{"compound": "bare (111)-oriented platinum surface", "system": "surface Pt atom (bonded to 9 Pt, and to C of the adsorbate; 0.2 Å above the adsorbate-free surface's top heavy atom; one of 2 alike) beside reacted GaMe3 (split into CH3Ga (on Pt) and 2 × CH3 (on Pt)), coverage 0.94 per nm²", "method": "r2SCAN on r2SCAN+rVV10 geometries", "remark": "other products may be lower", "Bader charge of Pt (ground state) [e]": 0.07, "Bader charge of Pt (with the core hole, counting its charge) [e]": 0.09}
{"compound": "calcium fluoride (CaF2)", "space_group": "Fm-3m", "system": "copper diffusing interstitially, path: the lowest for long-range travel, charge +2", "method": "DFT (PBEsol)", "remark": "not checked against measurements", "migration barrier [eV]": 1.91}
{"compound": "amorphous mixed oxide of indium, gallium and zinc in the atomic proportions 3:2:1", "system": "O atom (bonded to 3 In at 2.01 to 2.11 Å), defect-free, quenched sample 4", "method": "DFT (r2SCAN)", "remark": "such values missed their lab check; a learned potential made the glass", "quadrupole coupling C_Q of ¹⁷O [MHz]": 4.44, "field-gradient asymmetry η": 0.58}
{"compound": "the reaction Ta(N(CH3)2)5(g) + 3 N2H4(g) → TaN(s) + 10 HCN(g) + 16 H2(g)", "method": "rev-vdW-DF2", "remark": "this method missed its lab check, putting depositions too far uphill", "electronic reaction energy [eV]": 16.11, "reaction free energy with each gas at 1 bar (200 °C) [eV]": -2.39, "reaction free energy with each gas at 1 bar (300 °C) [eV]": -5.40, "reaction free energy with each gas at 1 bar (400 °C) [eV]": -8.44}
{"compound": "interstitial O2 in a-InGaZnO with In:Ga:Zn = 5:1:6", "system": "at a site beside a void where it rests at charge 0 as a triplet O2 molecule, with O bonded to no metal, and O bonded to Zn at 2.32 Å, Fermi level at the conduction band minimum, against O2 gas", "method": "DFT (r2SCAN)", "remark": "a learned potential made the glass; not checked against measurements, and a related check on crystals missed; without dispersion; one site in one model; includes a lasting rearrangement of the glass", "formation energy (charge -2) [eV]": 0.04}
{"compound": "SrF2(111)", "system": "reaction Sr* + 2 F* + 2 iPrOH(g) → Sr vacancy + Sr(OiPr)2(g) + 2 HF(g) at a top Sr atom (originally bonded to 7 F), 1.29 nm² cell", "method": "rev-vdW-DF2//r2SCAN+rVV10", "remark": "r2SCAN+rVV10 missed its lab check on which materials etch", "overall reaction energy per atom removed [eV]": 7.58}
{"compound": "pristine p(2×2)-reconstructed Ge(100) with buckled dimers", "system": "C atom (bonded to 3 H and N; one of 8 alike) of intact adsorbed Sn(NMe2)4, coverage 0.78 per nm²", "method": "HSE06 ΔSCF on r2SCAN+rVV10 geometries", "remark": "its lab check passed, but had no case like this; at best metastable, as a reacted form is lower; less sure, as electrons probably drifted into a level that the hole pulls down", "core-level C 1s binding energy (from the vacuum level of the adsorbate-free surface, calibrated to one measured line) [eV]": 291.12}
{"compound": "Bi at the Cu(111)/Ta-terminated rock-salt TaN(111) coincidence interface", "system": "substituting on the most open Cu site, one solute atom per 0.72 nm², matched at 13:9 surface cells, rotated by 13.9°, TaN strained by -2.3% and -2.3%", "method": "DFT (r2SCAN)", "remark": "not checked against measurements; an idealized interface, with no sites tried inside the TaN; the partner has distorted", "segregation energy from a substitutional site in bulk Cu (negative if bound) [eV]": -0.11}
{"compound": "amorphous ternary oxide containing gallium and zinc in a mole ratio of 1 to 1", "system": "Zn atom (neighbours O at 1.88, 1.93, 2.01 and 2.25 Å; nearest metal Ga at 2.84 Å; 2.48 Å from the defect) at interstitial H (charge +1; as a hydroxyl; nearest metals Ga at 2.3 Å, Zn at 2.4 Å, Zn at 2.5 Å, Ga at 2.7 Å and Ga at 2.8 Å)", "method": "r2SCAN ΔSCF", "remark": "not checked against measurements; a learned potential made the glass; without the cell's charged background, about 0.2 eV higher per unit of positive charge", "core-level Zn 2p binding-energy shift (relative to its element's mean in the defect-free film) [eV]": 0.70}
{"compound": "clean (110)-oriented tungsten surface", "system": "one impact of a neutral 75 eV Ar atom, incident along the normal, on a line that passes 0.87 Å from W at the top and 0.84 Å from W 2.1 Å below the top, slab at 0 K", "method": "DFT (r2SCAN)", "remark": "not checked against measurements; a longer run might end differently; one trajectory, not a mean", "lasting energy change (of the relaxed slab and whatever left it, at rest, over the untouched slab and the free projectile) [eV]": 3.50}
{"compound": "reaction Ta((CH3)3CN)(N(CH3)2)3(g) + 3 [Al(CH3)2Cl]2(g) → Al3Ta(s) + 3 Al(CH3)Cl2(g) + CH3C(CH2)CH3(g) + 3 CH3NCH2(g) + 5/4 C2H4(g) + HCN(g) + 3/2 H2(g) + 11/2 CH4(g)", "method": "ωB97M-V with measured sublimation enthalpies and rev-vdW-DF2's formation energy of the solid", "remark": "this method missed its lab check", "reaction enthalpy at 298 K [eV]": 8.03}
{"compound": "gas-phase ligand exchange SiH3N(CH3)2 + SiH(CH3)3 → SiH4 + Si(CH3)3(N(CH3)2)", "method": "ωB97X-D3(BJ)", "Si-H distance (new bond in the first product) [Å]": 1.48, "Si-H Mayer bond order (new bond in the first product)": 0.96, "Hirshfeld charge on the Si in the first product [e]": 0.29, "Si-N distance (new bond in the second product) [Å]": 1.74, "Si-N Mayer bond order (new bond in the second product)": 1.07, "Hirshfeld charge on the Si in the second product [e]": 0.41}
{"compound": "α-Al2O3", "space_group": "R-3c", "system": "Ge_Al-Ga_Al pair, charge 0, spin 1/2, about C3 symmetry, nucleus: O with 4 Al at 1.84 to 1.99 Å, 4.19 Å from the atom with the most spin, mean of 3 alike", "method": "hybrid DFT (HSE06)", "remark": "this charge is never the stable one", "isotropic ¹⁷O hyperfine coupling a [MHz]": -5.73, "axial ¹⁷O hyperfine coupling b (A∥ = a + 2b) [MHz]": -0.81, "quadrupole coupling eQVzz/h of ¹⁷O [MHz]": 2.21, "field-gradient asymmetry η": 0.75, "net spin on the atom (in its Voronoi cell) [electrons]": 0.005, "net s spin on the atom (in its PAW sphere) [electrons]": 0.001}
{"compound": "adsorbate-free anatase TiO2(101)", "system": "reaction SiH2Cl2 → SiH2Cl* + Cl* (dissociative adsorption), 1.16 nm² cell", "method": "HSE06-D3(BJ)//r2SCAN+rVV10", "remark": "not checked against measurements; other bonds change too", "reaction energy (from the separated reactants to the product) [eV]": -1.55}
{"compound": "ZrSi2", "space_group": "Cmcm", "system": "dissolved Ti, rich limits set by the pure elements or spontaneous vacancies, ignoring other compounds", "method": "RPBE on r2SCAN geometries", "remark": "not checked against measurements", "equilibrium activation energy of diffusion as an interstitial, from its most stable site (Zr-rich) [eV]": 3.66, "equilibrium activation energy of diffusion as an interstitial, from its most stable site (Si-rich) [eV]": 4.78}
{"compound": "Si–Si bond rupture in aqueous medium with F⁻ as the etching species (silicon represented by the cluster SiH(SiH3)2–SiH3)", "system": "no further explicit waters, etchant at 1 mol/L, associative path", "method": "r2SCAN-D4/SMD//B3LYP-D4", "remark": "this method missed its lab check; with so few waters the separated reactants lie too high, so the etchant seems too reactive", "Gibbs energy of the reactant complex relative to the separated reactants (25 °C) [kJ/mol]": -4.8, "Gibbs energy of the first transition state relative to the separated reactants (Si-F forms, 25 °C) [kJ/mol]": -3.1, "Gibbs energy of the intermediate relative to the separated reactants (adduct, 25 °C) [kJ/mol]": -29.3, "Gibbs energy of the product complex relative to the separated reactants (25 °C) [kJ/mol]": 26.1}
{"compound": "1 ML H(fcc)/Ru(0001)", "system": "Al atom (in a molecule with no bond to the surface; bonded to 3 C) of intact adsorbed AlEt3, coverage 0.99 per nm²", "method": "r2SCAN on r2SCAN+rVV10 geometries", "remark": "a charge-transfer final state, so the main line may lie higher", "Bader charge of Al (with the core hole, counting its charge) [e]": 2.04, "adsorbate's gain of Bader electrons with the core hole (which overstates the charge transfer)": 0.49}
{"compound": "surface reaction MoI4_ad → MoI3_ad + I_ad on Si-terminated MoSi2(112) (tetragonal phase) in the presence of 7.3 coadsorbed H per nm²", "system": "1.24 nm² cell", "method": "harmonic transition-state theory on r2SCAN+rVV10//rev-vdW-DF2", "remark": "the same calculation in rev-vdW-DF2 missed its lab check on clean surfaces' barriers; the surface itself rearranges; the layer rearranges into a higher form than its reference, and a lower one may exist; may be too fast, as any rise to the separated fragments isn't counted", "log10 of the reaction probability per collision from the gas (300 °C, if the layer doesn't block it)": 0.0}
{"compound": "a Si dangling bond (backed by one Ge, one O and one Si) near the interface of HfO2/SiO2 on Si0.5Ge0.5(001) strained to Si", "system": "0.4 Å into the Si0.5Ge0.5 from interface 4, the lower (001) face of Si0.5Ge0.5 against SiO2, total charge 0, reaction: Si• + H2 → Si-H + H", "method": "r2SCAN+rVV10", "remark": "one path at one site in one model; the same calculation in HSE06 missed its lab check", "reaction energy from separated reactants to separated products [eV]": 1.00}
{"compound": "amorphous mixed oxide of indium, gallium and zinc in the atomic proportions 1:3:6", "system": "O atom (bonded to 4 Zn; 3.17 Å from the defect) at interstitial H (charge -1; as a hydroxyl; nearest metals Zn at 2.2 Å, Zn at 2.4 Å, Ga at 2.4 Å, Zn at 2.7 Å and Zn at 2.8 Å)", "method": "LAK on r2SCAN geometries", "remark": "such values missed their lab check; a learned potential made the glass; metals trap two of the electrons, and in HSE06 such forms are almost never as stable as charge +1; includes a lasting rearrangement of the glass", "quadrupole coupling C_Q of ¹⁷O [MHz]": -1.97}
{"compound": "monoclinic ZrO2", "space_group": "P21/c", "system": "Al on Zr's site next to Ge on Zr's site, charge 0, spin 1/2, about C1 symmetry, nucleus: O with 1 Ge at 1.80 Å and 2 Zr at 2.26 to 2.32 Å, 2.45 Å from the atom with the most spin", "method": "hybrid DFT (HSE06)", "remark": "a lower, rearranged state exists", "principal ¹⁷O hyperfine value (smallest in size) [MHz]": -7.90, "principal ¹⁷O hyperfine value (middle in size) [MHz]": -8.49, "principal ¹⁷O hyperfine value (largest in size) [MHz]": -67.3, "core-polarization part of the isotropic ¹⁷O hyperfine coupling [MHz]": 16.3}
{"compound": "β-ZrF4(100) with one added ZrF4 unit", "system": "ligand transfer F* + AlCl(CH3)2 → CH3* + AlFCl(CH3), which hands CH3 to the added Zr atom (originally bonded to 6 F), 1.54 nm² cell", "method": "HSE06-D3(BJ)//r2SCAN+rVV10", "remark": "not checked against measurements; a surface atom is also pulled from its site", "reaction energy (from the separated reactants to the adsorbed products, before desorption) [eV]": -1.41}
{"compound": "ZrSiO4", "space_group": "I41/amd", "system": "P_Si, net spin 0 μB at charge +1 and 1 μB at charge 0", "method": "HISS", "remark": "one charge is never the lowest (negative U)", "mass-weighted displacement ΔQ between the charge states (+1/0) [amu^½ Å]": 1.36, "largest displacement of an atom between the charge states (+1/0) [Å]": 0.09}
{"compound": "Ti-doped monoclinic Hf0.5Zr0.5O2 (P21/c) with 12.5% of cation sites substituted", "system": "clamped to the polar phase's (001) plane at 0% biaxial strain, in its own lowest orientation, one quasi-random Hf14Zr14Ti4O64 cell", "method": "DFT (PBEsol)", "remark": "not checked against measurements", "energy relative to the polar Pca21 film [meV per formula unit]": -55.1}
{"compound": "amorphous SiO2 on single-layer MoS2", "system": "O atom (bonded to 1 H at 1.38 Å and 1 Si at 1.55 Å with an angle of 134°; 0.0 Å from the defect's centre; 1.5 Å into the amorphous SiO2 from the interface) at an O dangling bond (backed by one Si) (charge -1; 1.5 Å into the amorphous SiO2 from the interface) in a stack", "method": "HSE06 on HSE06+D3(BJ) geometries", "remark": "one small model of the interface", "intrinsic-atomic-orbital (IAO) charge of O (ground state) [e]": -0.98}
{"compound": "short-circuited Pt(111)/wurtzite AlN(0001)/Pt(111) capacitor", "system": "8 cation planes thick, fcc Pt strained to fit the film, abrupt single-domain model, with 1/3 N removed and 1/3 O added for each outermost cation at its top interface, polarized toward the top interface", "method": "r2SCAN+rVV10", "remark": "not checked against measurements", "mean out-of-plane polar cation-anion offset in the bulk [Å]": 0.59}
{"compound": "near-interface As vacancy at Al2O3 on As-terminated GaAs(001)", "system": "9.4 Å into the GaAs from interface 1, the upper As-terminated (001) face of GaAs against Al2O3, at a site bonded to 4 Ga", "method": "hybrid DFT (HSE06)", "remark": "one site in one model; a metastable level; the defect moves or rebonds away from this site; not converged with the cell's size; this method missed its lab check; includes rebonding", "vertical level above valence band of GaAs (charge -2 to -1) [eV]": 0.56, "relaxation energy after the vertical transition (charge -2 to -1) [eV]": 0.67, "mass-weighted displacement ΔQ between the charge states (-1/-2) [amu^½ Å]": 17.1}
{"compound": "4H-SiC", "space_group": "P63mc", "system": "hydrogen interstitial complexed with a vanadium atom occupying a silicon lattice site, 4H polytype, charge -2, spin 1, on the quasi-cubic site of Si, about Cs symmetry, nucleus: V with 1 H at 1.70 Å and 4 C at 2.05 to 2.10 Å, part of the defect and with the most spin", "method": "r2SCAN on HSE06 geometries", "remark": "not checked against measurements", "quadrupole coupling eQVzz/h of ⁵¹V [MHz]": 7.54}
{"compound": "regular O atom near the interface of SiO2 on Si0.75Ge0.25(001) strained to Si", "system": "0.5 Å into the amorphous SiO2 from interface 2, total charge +1, reaction: H in a bond of the channel → H on the interface's O", "method": "hybrid DFT (HSE06)", "remark": "one path at one site in one model; an end point may not be fully relaxed; more than one step, with one saddle converged; not checked against measurements", "reverse barrier [eV]": 1.19}
{"compound": "SiH3(NMe2) adsorbed on AlN(0001), with OH on three in four of the top Al atoms and H2O on the rest", "system": "coverage 1.00 per nm², intact", "method": "RPBE-D3//r2SCAN+rVV10", "remark": "not checked against measurements; the slab has an unscreened polarization field; the surface is metastable, as it has a lower form; at best metastable, as a reacted form is lower in r2SCAN+rVV10", "adsorption energy (negative if bound) [eV]": -0.53}
{"compound": "MgSiO3 glass", "system": "one H2O molecule, at one cell's lowest site, centred 2.52 Å from the nearest atom of the undisturbed glass, closest contact H to O 1.73 Å", "method": "rev-vdW-DF2 on r2SCAN+rVV10 geometries", "remark": "not checked against measurements; a learned potential made the glass; for the intact gas, which may also react with the glass", "solution energy (from the free gas, negative if bound) [eV]": -1.32}
{"compound": "bare InAs(110)", "system": "surface As atom (bonded to 3 In, and to Al of the adsorbate; 0.2 Å below the adsorbate-free surface's top heavy atom; one of 2 alike) beside the adsorbed product of the step AlMe3 → AlMe2* + Me*, coverage 0.64 per nm²", "method": "r2SCAN ΔSCF on r2SCAN+rVV10 geometries", "remark": "its lab check passed, but had no case like this; the product may have lower forms", "core-level As 3d5/2 binding-energy shift (relative to the substrate's own line) [eV]": -0.03, "initial-state part of the As 3d5/2 shift (relative to the substrate's own line) [eV]": -0.21, "final-state (screening) part of the As 3d5/2 shift (relative to the substrate's own line) [eV]": 0.18}